DFT results

Crystal  Symmetry  Case  Method  Result
CoPt2Te4  C2/m  -  r2SCAN+rVV10  formation energy per atom -0.24 eV/atom
FeMn2Ge (112)  I-4m2, no. 119  -  r²SCAN  E_vac − E_F 4.52 eV
Sr5Bi6NiO12Br6  Amm2  -  HSE06  calculated energy gap 3.34 eV
Cu2O5Se  P4_12_12, no. 92  -  r2SCAN+U+rVV10  cell volume per atom 11.5 Å3/atom
Sc3MgSi  Amm2  -  r²SCAN  crystallographic density D_x 2.85 g/cm^3; energy relative to competing phases 70 meV atom⁻¹; cohesive energy (E_coh) 4.07 eV/atom; density of states at the Fermi level 0.63 per eV per atom
WIrSe5  P2_1/m, no. 11  -  r2SCAN+rVV10  cell volume per atom 21.2 Å3/atom
Ca3NbO5  P21/c  -  HSE06  calculated direct band gap 2.08 eV; crystallographic density D_x 4.13 g/cm^3
Mg2BPN4  I-4, no. 82  -  r²SCAN  formation energy per atom -1.04 eV/atom
MoAc2O5  Pnma, no. 62  -  r²SCAN  B_0 98 GPa
PtO7N2  P312, no. 149  -  r2SCAN+rVV10  formation energy per atom -0.28 eV/atom
TiNi2SiO6  Pna2_1, no. 33  -  r2SCAN+U  maximum local magnetic moment 1.70 Bohr magnetons; saturation magnetisation μ_0M_s 0.00 T; energy of the lowest non-ferromagnetic order relative to the ferromagnetic state -3 meV per magnetic atom
VMnCa2O4  P2/m, no. 10  -  r2SCAN+U  formation energy per atom -2.66 eV/atom
BeFe2CeB5  Imm2, no. 44  -  r²SCAN  crystallographic density D_x 6.17 g/cm^3; energy relative to competing phases 105 meV atom⁻¹; cohesive energy (E_coh) 5.72 eV/atom; density of states at the Fermi level 0.32 per eV per atom
Ti6Fe24AlSi17  Immm  -  r²SCAN  net magnetization 0.00 Bohr magnetons per atom
Ni2HfZrS6  I41md  -  r2SCAN+rVV10  net magnetization 0.00 Bohr magnetons per atom
FeAl  P21/m  (010) surface  r²SCAN  E_vac − E_F 4.57 eV
V3Nb2Ge  R-3m, no. 166  -  r²SCAN  calculated energy gap 0.00 eV
SnMoTi2  Cmcm, no. 63  -  r²SCAN  net magnetization 0.00 Bohr magnetons per atom
chalcopyrite SnMgSb2 (102)  -  -  r2SCAN+rVV10  γ_surf 0.62 J/m²
Ag2Cu3O6  P-1  -  r²SCAN  shear modulus of elasticity 19 GPa; Young modulus 52 GPa
InMo3N5  P-1  -  r²SCAN  crystallographic density D_x 7.10 g/cm^3; energy relative to competing phases 61 meV atom⁻¹; cohesive energy (E_coh) 5.20 eV/atom; density of states at the Fermi level 0.19 per eV per atom
NiHgSe2  P-1, no. 2  without spin polarization  r2SCAN+rVV10  formation energy per atom -0.24 eV/atom
BaPdAl2O5  C2  -  r²SCAN  cell volume per atom 14.5 Å3/atom
AlGa2Fe5 (100)  I4/mmm, no. 139  -  r²SCAN  E_vac − E_F 4.70 eV